First-principles data

CdIrO3 (Cmcm) by MACE-MPA-0 (machine-learned potential) => volume 11.7 Å^3/atom
AlBN2 (P3m1), (11-20) surface, 5.7 Å film by GGA-PBEsol => E_surf 0.81 J/m^2
AlAs (aluminum arsenide), (110)-oriented film, about 14 Å thick, with Sb for the outermost As by GGA-PBE => ionization potential 4.53 eV
NaNCO(11-20) surface (R3m, #160), 6.9 Å film by GGA-PBE (remark: doubtful: it includes the strain energy of another functional's geometry) => E_surf 0.19 J/m^2
CsCl-type PdAl, neutral Pd vacancy defect (Vac_Pd), 32-atom cell by GGA-PBE => mean outward relaxation of the nearest neighbours around the defect -0.066 Å, max. displacement of host atoms 0.066 Å
CrZrN₂(110) surface (P4/mmm, #123), 6.6 Å film by GGA-PBEsol => workfunction 3.03 eV
InGa₄AlN₆ (P3m1, #156), Fe-on-Ga substitution (Fe_Ga) (site 2 of 4), 8.33% Fe by GGA-PBEsol => computed maximum gap around the Fermi energy 0.640 eV, computed occupied-unoccupied gap 0.640 eV
W₂Mo₂S₅Se₃, I-on-Se substitution (I_Se) (site 2 of 3) in a sheet, 11.1% I by r2SCAN meta-GGA (remark: doubtful) => ionization potential 4.25 eV
CoCu3 (Pmmm) by EAM (force field) => volume 11.7 Å^3/atom
Mg₅S₃Se₂(010) surface (Cm, #8), 4.1 Å film by HSE06 hybrid DFT => ionization potential 7.27 eV
rock-salt TiN (Fm-3m) by GGA-PBEsol => D(E) averaged from about 0.2 eV below to about 0.2 eV above EF 0.403 states/eV per atom, avg. Fermi velocity vF 7.338 10⁵ m/s
VHf₂NbO₈ (I-4, #82) by PBE0+D3(BJ)-ATM => magnetization M 0.17 μB per atom
Ir₂PdNiSi₃Ge (Pm, #6) by GGA-PBEsol => mass density 10.43 g/cm3, mean nearest-neighbor separation 2.385 Å, lattice parameter a 5.425 Å, b-axis lattice constant 3.460 Å, c-axis length 5.990 Å, ∠(a, c) of the conventional cell 90.38 degrees
InSb (indium antimonide), (110) face, 11.7 Å film by GGA-PBEsol => computed direct band gap 0.472 eV [lab value: bulk InSb (sphalerite, F-43m): band gap 0.17 eV (300 K, direct)]
GaAlNAs (P3m1, #156), neutral N vacancy defect (Vac_N), 36-atom cell, from the pure elements by r2SCAN meta-GGA => ΔEf 1.81 eV
WSiGe (Cmmm, #65), Sn-on-Ge substitution (Sn_Ge), 12.5% Sn by r2SCAN meta-GGA => D(E) averaged from about 0.4 eV below to about 0.4 eV above EF 0.162 states/eV per atom
Ta2Si (I4/mcm), (101) surface, 5.8 Å film by DFT-LDA => E_surf 2.96 J/m^2
MgCd₂ZnO₄(11-20) surface (P3m1, #156), 8.5 Å film by DFT-LDA => EA 4.83 eV
Hf₄AgZnAl₂Ga₄ (P-1, #2) by PET-OMAD-S (machine-learned potential) => B0 119 GPa
InGaPAs(11-20) surface (P3m1, #156), 8.1 Å film by PW91 => ionization potential 5.23 eV
Sc₂InAlN₄ (Pmm2, #25), neutral In vacancy defect (Vac_In), 32-atom cell, from the pure elements by r2SCAN+rVV10 (remark: doubtful: it includes the strain energy of another functional's geometry) => ΔEf 5.22 eV
Mg₃Sn, (0001)-oriented film, about 13 Å thick, with In for the outermost Mg by PW91 (remark: doubtful) => D(E) averaged from about 0.2 eV below to about 0.2 eV above EF 0.451 states/eV per atom
In2AsSb (R3m), neutral As-on-Sb antisite (site 2 of 2), 32-atom cell, from the pure elements by PET-OMat-S (machine-learned potential) => ΔEf -0.26 eV
Hf₂TiVO₈ (Pm, #6) by GGA-PBE => largest on-site spin moment 0.940 Bohr magnetons
ZrTi2GeO8 (Pm) by revPBE (remark: doubtful: it includes the strain energy of another functional's geometry) => heat of formation -2.59 eV atom⁻¹
NiSi2 (Fm-3m), (110) surface, 9.5 Å film by GGA-PBEsol => E_surf 1.38 J/m^2
alpha-molybdenum disilicide(001) surface (I4/mmm, #139), 11.7 Å film by GGA-PBEsol => mean nearest-neighbor separation 2.543 Å, geometric slab thickness excluding atomic radii 10.20 Å, shortest interatomic distance d_min 2.496 Å
BiI₃ (bismuth triiodide), atomically thin sheet by GGA-PBE => lattice parameter a 7.831 Å, mean nearest-neighbor separation 3.120 Å, z_max − z_min of the atomic positions 3.645 Å, mean Bi–neighbor distance (6 nearest neighbors) 3.120 Å
SnGe₂SiO₈ (Imm2, #44) by GGA-PBEsol => volume 9.7 Å^3/atom
SnSiGeN₄ (Pm, #6) by r2SCAN meta-GGA (remark: doubtful: two programs disagree under PBEsol) => hole eff. mass (directional harmonic avg.) 6.047 m0
YSc₂N₃, (110)-oriented film, about 9 Å thick ({100} on the underlying cubic axes), with In for the outermost Y by GGA-PBEsol => ionization potential 4.21 eV
Hf₂ZrTi₂N₅ (C2/m, #12), neutral antisite Hf on the Ti sublattice (Hf_Ti), 30-atom cell by r2SCAN meta-GGA => D(E) averaged from about 0.4 eV below to about 0.4 eV above EF 0.364 states/eV per atom